compound, symmetry, system, method, remark, result
"HfCl4 adsorbed on bare tetragonal SrTiO3(001), TiO2-ended", -, "coverage 0.83 per nm², intact", HSE06-D3//r2SCAN+rVV10, not checked against measurements; the real surface's reconstruction is left out, adsorption energy (negative if bound) -5.79 eV
CaSi2, R-3m, interstitial Ca, RPBE + dilute-defect thermodynamics, not checked against measurements, low-temperature effective formation energy at exact stoichiometry 3.83 eV
"O vacancy near the interface between amorphous Al2O3 and bixbyite In2O3(001), Al2O3 on top", -, "7.3 Å into the bixbyite In2O3 from interface 1, at a site bonded to 4 In", HSE06, one site in one model; shallow levels aren't counted, stable charge state across the band gap of bixbyite In2O3 2 e
"O vacancy near the interface between amorphous SiO2 and monolayer MoS2, SiO2 on top", -, "2.5 Å into the amorphous SiO2 from interface 1, total charge 0, reaction: Si-Si + H2O → Si-OH + H-Si", r2SCAN+rVV10, one path at one site in one model; not checked against measurements, "ΔETS vs. neutral site + H2O(g) 0.44 eV; final-state energy, EFS, with the bare neutral site and H2O in the gas phase as the energy zero -2.92 eV"
non-crystalline In–Ga–Zn oxide with [In]:[Ga]:[Zn] = 2:1:2, -, "O atom (bonded to 1 In, 1 Ga and 1 Zn; 2.60 Å from the defect) at an O vacancy (charge +2; the missing O was bonded to 1 In and 2 Ga; nearest metals Ga at 2.6 Å, In at 2.7 Å, Ga at 2.8 Å, Zn at 3.3 Å and Ga at 3.3 Å)", LAK on r2SCAN geometries, such values missed their lab check; a learned potential made the glass, oxygen-17 quadrupolar coupling C_Q 4.23 MHz
TiAlN2, "I41/amd, #141", "diffusion of N-site Zn via N vacancies, an ordered alloy", RPBE on r2SCAN geometries, the same calculation in r2SCAN missed its lab check; diffusion in real samples may be far faster, "Ea for diffusion, equilibrium cv, vs. N2 5.33 eV"
beta-Si3N4, -, "substitutional C on the Si site, charge -1, spin 1/2, about C1 symmetry, nucleus: Si with 4 N at 1.72 to 1.74 Å, 2.52 Å from the atom with the most spin", HSE06, this charge is never the stable one, Voronoi spin population of the atom 0.034 electrons; spin-up minus spin-down s occupation in the atom's PAW sphere 0.007 electrons; p-orbital spin population in the atom's PAW sphere 0.009 electrons; d contribution to the site's PAW-sphere spin magnetisation 0.007 electrons
(101) face of alpha-cristobalite SiO2 carrying 4.9 hydroxyls per square nanometre as single silanols, -, "C atom (in a molecule with no bond to the surface; bonded to O and 2 C; one of 2 alike) of intact adsorbed hexafluoroacetylacetone (enol), coverage 0.61 per nm²", r2SCAN on r2SCAN+rVV10 geometries, "less sure, as electrons probably drifted into a level that the hole pulls down", "Bader charge on C in the core-hole state, including the charge of the hole -0.43 e; Bader electron gain ΔN of the adsorbate in response to core ionization (overestimates the transferred charge) 0.11"
"organosilicate glass (SiCOH) in porous form (methyl:Si = 2:3, cell formula Si27C18O45H54)", -, "one CO molecule, at one cell's lowest site, centred 2.96 Å from the nearest atom of the undisturbed glass, closest contact O to H 2.93 Å, at rest", r2SCAN+rVV10, the glass is a bond-switching model, "highest harmonic eigenfrequency of the guest with the glass immobilised 2190 cm^-1; guest harm. vib. freq. (2nd highest, glass fixed) 100 cm^-1; harmonic vibrational frequency of the guest's 3rd highest mode with the glass atoms frozen 80 cm^-1; harmonic vibrational frequency of the guest's 4th highest mode with the glass atoms frozen 70 cm^-1; harmonic vibrational frequency of the guest's 5th highest mode with the glass atoms frozen 50 cm^-1; harmonic vibrational frequency of the guest's 6th highest mode with the glass atoms frozen 30 cm^-1"
product complex of the gas-phase oxygen transfer Ir(MeCp) + N2O → IrO(MeCp) + N2, -, triplet, PBE0-D3(BJ)//ωB97X-D3(BJ), not checked against measurements; strong spin-orbit coupling is left out, enthalpy at 298 K with respect to the infinitely separated reactants -346.1 kJ mol⁻¹
reaction of adsorbed Al(CH3)3Cl with adsorbed MoCl4 to form adsorbed Al(CH3)2Cl and Mo(CH3)Cl4 on Mo(110), -, -, r2SCAN+rVV10//rev-vdW-DF2, "the same calculation in rev-vdW-DF2 missed its lab check; a pose with a barely broken bond is lower; only an estimate, as no saddle converged; a reactant or product has no intact minimum; the top lies below the separated reactants or products", activation energy relative to the separately adsorbed reactants -0.50 eV
PtSi, Pnma, "(111) surface, outer planes as cut: Pt/Pt/Si/Pt at depths of 0.0/0.3/1.1/1.4 Å, axes: 5.7 × 3.6 × 6.0 Å", optB88-vdW//rev-vdW-DF2, not checked against measurements, specific surface energy (at mid-range chemical potentials) 1.37 J/m²
gaseous AsCl2⁺, -, "singlet, cation of: arsenic dichloride", ωB97X-D3(BJ), -, Hirshfeld charge on As 0.72 e; q_Hirshfeld per Cl atom 0.14 e
Ir on Pt's site beside a vacancy of Se in free-standing monolayer 1T-PtSe2, -, -, rev-vdW-DF2, such values missed their lab check, (+/0) defect level above the top of the valence band -0.01 eV; donor ionization energy (+/0) 1.31 eV; charge-state transition energy E(+1/0) on the absolute vacuum scale -5.87 eV; acceptor ionization energy (0/−) 0.84 eV; (0/−) defect level below the bottom of the conduction band 0.47 eV; charge-state transition energy E(0/-1) on the absolute vacuum scale -5.02 eV
P substituting for Al at the Σ3 (111)[1-10] symmetric tilt grain boundary in CsCl-type NiAl, -, 1.76 solute atoms per nm², r²SCAN, not checked against measurements, "E_seg (best site, relative to the matching site in bulk NiAl, negative if bound) -0.61 eV"
dissociation of adsorbed MoOCl4 into MoCl4* and O* on Si-terminated Mo3Si(110), -, -, harmonic transition-state theory on optB88-vdW//rev-vdW-DF2, the same calculation in rev-vdW-DF2 missed its lab check on barriers, "lg(k_fwd/s⁻¹) at 200 °C 8.2; lg(k_fwd/s⁻¹) at 300 °C 9.1; lg(k_fwd/s⁻¹) at 400 °C 9.7; lg(k_rev/s⁻¹) at 300 °C, site-normalised, unit coverages 7.8; log10 of the probability of reaction per surface impingement from the gas at 300 °C 0.0"
reaction Ni(dmap)2* → Ni(CH3N(CH3)CH2C(CH3)O)(dmap)* + H* on Ni-terminated δ-Ni2Si(100) (axes b < a < c), -, dmap: 1-dimethylamino-2-propoxide, optB88-vdW//rev-vdW-DF2, this method puts whole depositions too far uphill, "reaction energy E_rxn, non-interacting separate adsorbates -0.43 eV"
solution-phase equilibrium C3H2O4²⁻ + [Hg(H2O)6]²⁺ ⇌ [Hg(C3H3O4)(OH)(H2O)2]⁰ + 3 H2O (solvent: water), -, "ligand, in any protonation state: malonate", PBE0-D3(BJ)/SMD//B3LYP-D4 with 12 explicit outer waters, the same calculation in ωB97M-V/SMD missed its lab check; the method's mean absolute error on like measurements is 2.2 log units, log K for binding at 25 °C 6.2
"CF2 adsorbed on a bare Si0.5Ge0.5(100) slab, p(2×2), dimers buckled", -, "coverage 0.82 per nm², intact", RPBE-D3//r2SCAN+rVV10, the same calculation in r2SCAN+rVV10 missed its lab check; one random arrangement of the alloy, adsorption energy (negative if bound) -1.64 eV
"slab model of the monoclinic HfO2 (-111) surface (P21/c, free-standing, 8 cation layers)", -, with 4 H2O taken up on each face per 44 Å² cell, r2SCAN+rVV10, not checked against measurements; some molecules are loosely bound and turn easily; sensitive to the arrangement of H, "absolute vacuum-level difference between the two surfaces 0.00 eV; ionization potential change ΔI compared with the bare slab (bulk valence band top to vacuum level, both faces averaged) -1.81 eV"
non-crystalline In–Ga–Zn oxide with [In]:[Ga]:[Zn] = 5:1:3, -, "O vacancy (charge +1; the missing O was bonded to 3 In and 1 Zn; nearest metals Zn at 1.8 Å, In at 2.1 Å, In at 2.2 Å, In at 2.8 Å and Zn at 3.0 Å)", LAK on r2SCAN geometries, not checked against measurements; a learned potential made the glass; it may ionize in a larger cell; this form is never the stable one in HSE06, "standard deviation of the full EPR spectrum due to In, Ga and H hyperfine splittings 151.5 mT; standard deviation σ of the entire In, Ga and H hyperfine pattern in ESR after removing the nucleus with the largest contribution 34.6 mT; fractional spin participation ratio in a supercell of approximately 170 atoms 0.090"
gaseous FeO⁻, -, "quartet, anion of: iron monoxide", r2SCAN-D4//ωB97X-D3(BJ), -, "sextet–quartet electronic energy gap, E(sextet) − E(quartet) 0.10 eV"
amorphous Ga-Zn mixed oxide with a molar Ga-to-Zn ratio of 1:5, -, "Ga atom (bonded to 4 O at 1.78 to 1.96 Å), defect-free, quenched sample 1", r²SCAN, such values missed their lab check; a learned potential made the glass, ⁷¹Ga QCC (C_Q) 28.4 MHz; ηQ 0.14
amorphous Al2O3 with 7.2 OH/nm², -, "reaction O-H* + MoOCl4 → O-MoOCl3* + HCl at a full inhibitor layer of aniline (bound by aniline + OH* → C6H6N* + H2O; 4.5 per nm²), less one molecule per cell,, 1.11 nm² cell", rev-vdW-DF2//r2SCAN+rVV10, "not checked against measurements; from a constrained structure, not a true saddle; one patch of a glass that a learned potential made; the slab has a lower form; the true top may be higher", "saddle-point energy relative to the isolated reactants 0.88 eV; activation energy Ea referenced to the adsorbed state 1.80 eV; shift of the transition-state energy by the inhibitor, inhibited less uninhibited surface, each at its best site 1.87 eV"